DFT results

Hf5Ir3 (P6_3/mcm, hexagonal), Zr_{Hf} defect (8-fold site), on 1 of 20 sublattice sites | TM (remark: doubtful: it includes the strain energy of another functional's geometry) | substitution energy 0.14 eV
Sr3Al2SnO9 (P-3m1, trigonal), neutral H_{i} defect, 45-atom supercell, elemental reference states | PBEsol | energy of formation -1.60 eV
RbSc5Te8 (C2/m) | r2SCAN | volume 32.2 Å^3/atom
Pd6SnTe2 (P-62m), (10-10) surface, 6.4 Å film | HSE06 (remark: doubtful: it includes the strain energy of another functional's geometry) | surface energy 0.66 J/m^2
Ti6TaAlC4 (P-6m2, hexagonal) | HSE12s | DOS near EF (about ±0.4 eV) 0.383 states/eV per atom
beta-LiSn (I4_1/amd, tetragonal), (001) slab, film 4.3 angstroms in thickness | optPBE-vdW (remark: doubtful: it includes the strain energy of another functional's geometry) | surface energy 0.51 J/m^2
Fe2PtNi (R-3m, rhombohedral), (10-10) slab, film 5.3 angstroms in thickness | r2SCAN | work function φ 4.67 eV
HfRu2Si2 (I4/mmm), Ge substituting for Si, 1 in 10 | PBEsol | substitution energy 0.87 eV
Ti2TaRu3 (Cmmm), (100) surface, 8.7 Å film | LDA | DOS near EF (about ±0.2 eV) 0.752 states/eV per atom
Cd2ZnSSe2 (Cmc21), Cu substituting for Zn, 1 in 6 | r2SCAN | lattice parameter a 12.50 angstrom | lattice parameter b 7.181 angstrom | cell parameter along the c axis 6.757 angstrom | mean dopant–neighbour distance over the 4 closest atoms 2.360 angstrom | per-atom volume change ΔV/V0 -0.526 %
MnFe3PtNi3 (Imm2, orthorhombic), Zn_{Ni} defect (site 2 of 3), x_Zn = 8.33% | r2SCAN | DOS near EF (about ±0.4 eV) 0.646 states/eV per atom | degree of spin polarisation around EF -53.07 % | total spin moment per cell 56.44 μ_B | highest spin magnetic moment among all atomic sites 3.479 μ_B
TaRuCu2Pt2 (Imm2) | HSE03 (remark: doubtful: it includes the strain energy of another functional's geometry) | mixing enthalpy with respect to F-43m TaRuCu4 and F-43m TaRuPt4 -81.64 meV atom⁻¹
CdHgTe2 (Pnma, orthorhombic), (001) slab, film 12.0 angstroms in thickness | TASK | calculated lowest direct bandgap 1.546 eV
Sc4In3N7 (R3, rhombohedral), C_{N} defect (site 2 of 3), on 1 of 14 sublattice sites | r2SCAN | substitution energy 3.81 eV
MgZn2S3 (I-4m2, tetragonal), (100) slab, film 7.7 angstroms in thickness | r2SCAN+D4 | electron affinity χ 3.23 eV
Cd3S2Te (Fdd2, orthorhombic) | Stillinger-Weber (force field) | volume 27.6 Å^3/atom